Simulation summary

When CeO2 (Fm-3m, #225) (fluorite-type structure, in shear on (001) along [110], other stresses relaxed) is calculated with r2SCAN, the length of the most stretched Ce–O bond at 17.5% shear strain is 2.562 Å and the length of the most stretched Ce–O bond at 21% shear strain is 2.612 Å.